Formula, Symmetry, System, Functional, Remark, Surface energy [J/m²]
W2NiB2, "Immm, No. 71", "(010) face, spin polarisation off", r²SCAN, -, 3.28
NdPtAl3, "I4mm, No. 107", (101) face, r²SCAN, -, 1.55
CaIn2S4, Pnma, (101) surface, r²SCAN+rVV10, perhaps lowered by a distortion, 0.81
Mg7Al22O40, "Cm, No. 8", (001) face, r²SCAN, may be polar, 2.85
Y3Ni19B10, "C2/m, No. 12", "(111) face, spin polarisation off", r²SCAN, -, 2.22
La4N3, "R-3m, No. 166", (01-15) face, r²SCAN+rVV10, -, 0.94
La2Pd5Cu5, "Pmmm, No. 47", (111) face, r²SCAN, -, 1.47
Ca2Ir, "I4/mcm, No. 140", (100) face, r²SCAN, -, 0.75
Ca3Ir4Ge4, "I-43m, No. 217", (211) face, PBEsol, -, 1.39
ZnTiN2, "Pna21, No. 33", (110) face, r²SCAN+rVV10, may be polar, 2.04
Ti2V2Ru, "I4/mmm, No. 139", (107) face, r²SCAN, -, 2.49
Gd2Ni2Zn, "Immm, No. 71", (011) face, r²SCAN, -, 1.22
Li3YPt2, "P-3m1, No. 164", (0001) face, r²SCAN, -, 0.74
CaZrO3, "R3c, No. 161", (01-12) face, r²SCAN, -, 1.43
Mg8Pd40Sb7P, I4/mmm, (101) surface, r²SCAN, -, 1.24
MoSe7F48, R-3, (01-15) surface, r²SCAN+rVV10, -, 0.12
Ti3Pd, Pm-3n, (210) surface, r²SCAN, -, 2.08
RbMo3Te3, "P63/m, No. 176", (10-10) face, r²SCAN+rVV10, -, 0.28
Ba2Nb2O7, "C2/m, No. 12", (111) face, r²SCAN, -, 0.58
fcc Rh, -, (331) face, r²SCAN+rVV10, -, 3.03
Mg2InSbN4, "Pmn21, No. 31", (010) face, r²SCAN, -, 1.21
BaLaCuS3, "Cmcm, No. 63", (132) face, r²SCAN, -, 0.62
CaY5In3, "P63/mcm, No. 193", (10-10) face, r²SCAN, -, 0.94
Ta4AlC3, P63/mmc, (10-12) surface, PBEsol, -, 2.62